Calculated properties

missing O atom with N added, near the boundary of amorphous SiO₂ on amorphous InGaZnO₄, within non-crystalline InGaZnO₄, 3.1 Å from interface no. 2; HSE06 (remark: one site in one model); net spin moment (charge state 0): 1 μB; length of the N atom's shortest bond, to Zn (charge state 0): 1.953 Å; intrinsic atomic orbital (IAO) charge of the N atom (charge state 0): -0.85 e; largest Hirshfeld spin of one atom, on N (charge state 0): 0.79 μB
amorphous GeO2, one NH3 molecule, at one cell's lowest site, centred 2.45 Å from the nearest atom of the undisturbed glass, closest contact H to O 1.96 Å; rev-vdW-DF2 on r²SCAN+rVV10 geometries (remark: not checked against measurements; a learned potential made the glass); solution energy (from the free gas, negative if bound): -1.27 eV
amorphous Ga₂O₃, interstitial H (charge 0; as H on metal; nearest metals Ga at 1.8 Å, Ga at 2.5 Å, Ga at 2.5 Å, Ga at 2.8 Å and Ga at 3.0 Å); HSE06 (remark: not checked against measurements; a learned potential made the glass); energy relative to the mean of the two neighbouring charge states (positive if this form is never stable, counting only the hydride at -1): 2.15 eV
RuSi [No. 221], K on the Si site (K(Si)); r2SCAN (remark: not checked against measurements; may not be converged with the cell's size); solution energy (against bulk K and bulk Si): 4.76 eV
(101) face of α-cristobalite SiO₂ carrying 4.9 OCH₃ per nm², etch step (*O)3Si(OCH3) + HCl(g) → (*O)2SiCl(OCH3) + *OH (HCl breaking the Si-O back bond), cell area 1.63 nm²; r²SCAN+rVV10; highest occupied level of the slab (before the step, relative to vacuum): -6.72 eV; lowest unoccupied level of the slab (before the step, relative to vacuum): -0.48 eV; change in the cell's outward dipole (at the transition state, from the surface before the step): -0.14 e Å
amorphous In-Zn-O with In:Zn = 5:1, O atom (bonded to 3 In; 2.57 Å from the defect) at interstitial H (charge -1; as H on metal; nearest metals In at 1.9 Å, In at 1.9 Å, In at 2.3 Å, In at 3.0 Å and Zn at 3.6 Å); r2SCAN (remark: such values missed their lab check; a learned potential made the glass; usually not the lowest form at this charge); quadrupole coupling C_Q of ¹⁷O: 4.49 MHz; field-gradient asymmetry η: 0.21
wurtzite AlN [P63mc], Cl on N's site, net spin 0 μB at charge 0 and 1 μB at charge -1; HISS (remark: such barriers missed their lab check, and real ones can be far lower); classical capture barrier from the configuration-coordinate curves (electron capture at charge 0): 0.00 eV; Marcus capture barrier (electron capture at charge 0): 0.00 eV
ZrSi2 [Cmcm], free-standing 3.96 nm thick (010) film, 26 atomic layers, both faces Si-terminated and cut 2.14 Å above the next Zr layer, 300 K, current along [001]; RPBE on rescaled r²SCAN geometries (remark: not checked against measurements); ballistic conductance per width: 20.2 G₀/nm; ballistic conductance per cross-sectional area: 0.392 ×10¹⁵ S/m²; ratio to the bulk's ballistic conductance per area: 1.03; ratio to the bulk's conductivity (at the same constant relaxation time): 0.922
amorphous indium gallium zinc oxide with an atomic ratio of In:Ga:Zn = 2:1:3, In atom (bonded to 5 O and 1 H; to 6 O without the defect; 2.36 Å from the defect) at an O vacancy holding two H (charge +2; as one H on metal and a hydroxyl; the missing O was bonded to 3 In and 1 Zn; nearest metals In at 2.0 Å, Zn at 2.3 Å, In at 2.4 Å, In at 2.8 Å and Zn at 2.8 Å); HSE06 on r²SCAN geometries (remark: such values missed their lab check, which had only other elements; a learned potential made the glass); quadrupole coupling C_Q of ¹¹⁵In: 167 MHz
gaseous ReO3(OH), name: hydroxotrioxorhenium; binary-encounter-Bethe (BEB) theory on G0W0 levels//ωB97X-D3(BJ) (remark: not checked against measurements); total electron-impact ionization cross section at 200 eV: 9.24 Å²; total electron-impact ionization cross section at 500 eV: 5.84 Å²; total electron-impact ionization cross section at 1000 eV: 3.65 Å²
wurtzite ZnO, Cu–Na complex (Cu(Zn)–Na(Zn)), charge 0, spin 1, about Cs symmetry, nucleus: O with 1 Cu at 1.89 Å and 3 Zn at 2.02 to 2.04 Å, 1.89 Å from the atom with the most spin, mean of 2 alike; r²SCAN on HSE06 geometries; quadrupole coupling eQVzz/h of ¹⁷O: -3.41 MHz; net spin on the atom (in its Voronoi cell): 0.208 electrons
clean rutile SnO₂(110), ordered monolayer of the phosphonic acid C6H6F9O3P (R-PO(OH)2 → RPO3H* + H*, R = 1H,1H,2H,2H-perfluorohexyl, H* on a surface anion); optB88-vdW on rev-vdW-DF2 geometries (remark: not checked against measurements; sensitive to the slab's thickness; a small difference, which magnifies errors; at one density or more, protons moved, so the layer isn't quite the equation's product); reaction energy per added molecule (on going from 1.86 to 2.33 per nm², negative if favourable): -4.0 eV
unpassivated IrO₂(110) surface, etch step *OH + *OH → *O + H2O(g) (H2O forming from OH and a neighbouring OH; once the site has reacted with 2 HF), 1.20 nm² supercell; r²SCAN+rVV10 (remark: not checked against measurements; other bonds change too; the initial surface may have a lower form); reverse barrier (from the adsorbed products): 1.46 eV
bare Nb(110), ordered monolayer of the phosphonic acid C8H19O3P (R-PO(OH)2 → RPO3H* + ½ H2, R = octyl); BEEF-vdW on rev-vdW-DF2 geometries (remark: this kind of calculation missed its lab check); packing density with the lowest energy per molecule (out of 3.72, 4.34 and 5.21): 3.72 molecules/nm²
clean Si₀.₅Ge₀.₅(100)-p(2×2) with buckled dimers, C atom (in C4H10Ga; bonded to 2 H, C and Ga; one of 2 alike) of reacted GaEt3 (split into C4H10Ga (on Ge) and C2H5 (on Si)), coverage 0.82 × 10¹⁴ cm⁻²; HSE06 ΔSCF on r²SCAN+rVV10 geometries (remark: not checked against measurements; one random arrangement of the alloy; other products may be lower); core-level C 1s binding-energy shift (relative to C bonded to 2 H, C and Ga in gaseous GaEt3): -0.72 eV
gas-phase formation of WH₃(O)F and AlH₂F from WH₂(O)F₂ and AlH₃ via ligand exchange; PW6B95-D3(BJ)//ωB97X-D3(BJ) (remark: not checked against measurements); reaction enthalpy at 298 K: -95.6 kJ/mol
Co(acac)2 + O → Co(acac) + CH₃C(O)₂CHC(CH₃)O, all adsorbed on Co(0001), acac: acetylacetonate; r²SCAN+rVV10//rev-vdW-DF2 (remark: this method puts whole depositions too far uphill; its magnetic state may differ from rev-vdW-DF2's); reaction energy (each species adsorbed separately): 0.31 eV
Mo [No. 229], Ta_Mo + C_i defect complex, 108-site cell, d_pair = 1.99 Å, 4 host neighbors in common, CN(C–Mo) = 5; RPBE on rescaled r²SCAN geometries (remark: not checked against measurements); binding energy (positive if they attract): -0.266 eV
InP (111)A (clean, 2x2 reconstruction), reaction As4(g) → As4* (adsorption of a growth species), 1.80 nm² supercell; HSE06-D3(BJ)//r²SCAN+rVV10 (remark: not checked against measurements); adsorption energy (negative if bound): -0.99 eV
breaking of the Si-Si bond by HF in aqueous solution (SiGe modeled as the cluster SiF₃-Si(SiH₃)(GeH₃)₂), 3 added explicit waters, c(etchant) = 1 mol/L, along the associative path; LC-ωPBE-D3(BJ)/SMD//B3LYP-D4 (remark: this method missed its lab check; the change with temperature is unreliable; B3LYP-D4 and ωB97M-V disagree, so the saddle may be misplaced; a lower path may exist); log10 of the Eyring rate per bond in s⁻¹ (80 °C, 1 mol/L of etchant): -4.0
CoCp(CO)2 adsorbed on a free monolayer of h-BN, non-dissociative adsorption, θ = 0.74 nm⁻²; r²SCAN+rVV10; deformation energy of the surface: 0.01 eV; deformation energy of the adsorbate: 0.00 eV; interaction energy of the deformed adsorbate and surface: -0.53 eV; nonlocal dispersion term of the adsorption energy: -0.34 eV
α-Al₂O₃, C–H complex (C(Al)–Hᵢ), ground-state configuration in each charge state; DD-r²SCAN (remark: depends on the cell's size; not checked against measurements); transition level above valence band (+2/0): 4.38 eV; pressure coefficient of the transition level's height above the valence band (+2/0): -16 meV/GPa; pressure coefficient of the transition level's depth below the conduction band (+2/0): 66 meV/GPa
HfO₂(001) (monoclinic, aminated, 3.8 bridging NH₂ + 3.8 bridging OH per nm²), surface O atom (bonded to Hf, and to Mo of the adsorbate; 0.7 Å above the adsorbate-free surface's top heavy atom) beside reacted MoF6 (split into F5Mo (on O) and F (on Hf)), coverage 0.95 × 10¹⁴ cm⁻²; PBEsol ΔSCF on r²SCAN+rVV10 geometries (remark: its lab check passed, but had no case like this; the surface is metastable, as it has a lower form; other products may be lower; less sure, as electrons probably drifted into a level that the hole pulls down); core-level O 1s binding energy (from the vacuum level of the adsorbate-free surface, calibrated to one measured line): 535.86 eV; core-level O 1s binding-energy shift (relative to the substrate's own line): 1.05 eV
product complex of the vapor-phase ligand redistribution Ti(CH₃)₃I + Al(CH₃)₃ → Ti(CH₃)₄ + Al(CH₃)₂I, spin-zero state; PBE0-D3(BJ)//ωB97X-D3(BJ) (remark: not checked against measurements); enthalpy at 298 K relative to the separated reactants: -30.8 kJ/mol
amorphous In-Zn-O with In:Zn = 1:2, O atom (bonded to 1 In and 4 Zn; to 1 In and 3 Zn without the defect; 3.31 Å from the defect) at an O vacancy (charge 0; the missing O was bonded to 5 Zn; nearest metals Zn at 1.7 Å, Zn at 1.8 Å, Zn at 2.0 Å, Zn at 2.1 Å and Zn at 2.5 Å); r2SCAN (remark: not checked against measurements; a learned potential made the glass; it may ionize in a larger cell; with the core hole its sign may differ); initial-state O 1s binding-energy shift (relative to its element's mean in the defect-free film): -0.49 eV; initial-state O 1s binding-energy shift (relative to the same atom without the defect): -0.02 eV
amorphous indium gallium zinc oxide with an atomic ratio of In:Ga:Zn = 2:1:1, Ga atom (with a share of the trapped electrons; neighbours O at 1.96, 2.00, 2.03 and 2.22 Å; nearest metal Ga at 2.48 Å; 1.63 Å from the defect) at an O vacancy holding one H (charge -1; as H on metal; the missing O was bonded to 1 In, 2 Ga and 1 Zn; nearest metals Ga at 1.6 Å, Ga at 1.6 Å, Zn at 2.1 Å, In at 2.1 Å and In at 3.7 Å); r2SCAN (remark: a learned potential made the glass; it may ionize in a larger cell; metals trap two of the electrons, and in HSE06 such forms are almost never as stable as charge +1); gain of s electrons in the atom's sphere (relative to the same atom without the defect): 0.11
SiH₂Cl₂* → SiHCl₂* + H* on Si-terminated C54-TiSi₂(111) with 15.4 F/nm² preadsorbed, supercell area of 1.36 nm²; harmonic transition-state theory on rev-vdW-DF2 (remark: this method missed its lab check on clean surfaces' barriers; the surface itself rearranges; the layer rearranges into a lower form than its reference; the layer has a lower arrangement that the search missed; counts from the reactant's rearranged layer; may include a further rebuilding of the surface; may be too fast, as any rise to the separated fragments isn't counted); log10 of the forward rate constant in s⁻¹ (200 °C): -3.1; log10 of the forward rate constant in s⁻¹ (300 °C): -0.5; log10 of the forward rate constant in s⁻¹ (400 °C): 1.4
β-ZrF₄ (100) surface, reaction Zr* + 4 F* + 2 CH3COOH(g) → Zr vacancy + ZrF2(CH3COO)2(g) + 2 HF(g) at a top Zr atom (originally bonded to 6 F), 1.54 nm² supercell; ωB97M-V//r²SCAN+rVV10 (remark: r2SCAN+rVV10 missed its lab check on which materials etch); overall reaction energy per atom removed: 3.62 eV
bare silicon (001) surface with a 2×1 reconstruction, band of the As-H stretch of AsH2 bonded to Si (the lower in wavenumber of 2 such; one mode per cell) at the reacting site after the step AsH3(g) → AsH2* + H* (at the two atoms of one dimer (bare Si and bare C)), 2.4 nm² surface cell; r²SCAN+rVV10 (remark: not checked against measurements; the product may have lower forms); infrared intensity (per cell, field normal to the surface): 3.4 km/mol
amorphous indium gallium zinc oxide with an atomic ratio of In:Ga:Zn = 2:3:1, O atom (neighbours Ga at 1.80 Å (which has 4 O), Ga at 1.95 Å (5 O), In at 2.14 Å (5 O); 2.65 Å from the defect) at interstitial H (charge -1; as H on metal; nearest metals In at 1.9 Å, In at 1.9 Å, In at 2.8 Å, Ga at 3.0 Å and Ga at 3.1 Å); LAK on r²SCAN geometries (remark: such values missed their lab check; a learned potential made the glass; usually not the lowest form at this charge; includes a lasting rearrangement of the glass); quadrupole coupling C_Q of ¹⁷O: 3.61 MHz; field-gradient asymmetry η: 0.68
amorphous InGaZnO4 with 6.9 OH per nm², N atom (bonded to 2 C and Ga) of intact adsorbed Ga(NMe2)3, coverage 0.86 per nm²; PBEsol ΔSCF on r²SCAN+rVV10 geometries (remark: not checked against measurements; one small patch, and a learned potential made the glass; the surface is metastable, as it has a lower form; a bond of the surface opens); core-level N 1s binding-energy shift (relative to N bonded to 2 C and Ga in gaseous Ga(NMe2)3): -0.80 eV
CH₂C(CH)CH₂* → CH₂C(C)CH₂* + H* on Al/Cu-terminated η2-CuAl(001) (axes b < c < a); optB88-vdW//rev-vdW-DF2 (remark: not checked against measurements); reaction energy (each species adsorbed separately): 0.58 eV